Calculations on an extra Sr atom in amorphous HfO2 (charge +2, mean over cells) with DD-PBE0 on r2SCAN geometries (remark: not checked against measurements; a learned potential made the glass; a lower path may be missing; a saddle is unconfirmed; the glass settles at the lowest site, which raises the barrier) yield a barrier to diffuse 10 Å from its lowest-energy site of 6.26 eV.

Calculations on an extra Sn atom in organosilicate glass (SiCOH) with one methyl group to each Si (in charge state 0, mean value across supercells) with HSE06 on r2SCAN geometries (remark: not checked against measurements; the glass is a bond-switching model; a lower path may be missing) yield a barrier to diffuse 10 Å from its lowest-energy site of 2.30 eV.

Calculations on interstitial Mo in amorphous Y<sub>2</sub>O<sub>3</sub> (in charge state +3, mean value across supercells) with r2SCAN (remark: not checked against measurements; a learned potential made the glass; a lower path may be missing; the glass settles at the lowest site, which raises the barrier) yield a barrier to diffuse 10 Å from its lowest-energy site of 4.53 eV.

Calculations on Ti_i in Si-rich a-SiN:H with 13 at.% H (in charge state 0, mean value across supercells) with HSE06 on r2SCAN geometries (remark: not checked against measurements; the glass is a bond-switching model; an electronic state is unsure; a lower path may be missing) yield a barrier to diffuse 10 Å from its lowest-energy site of 3.45 eV.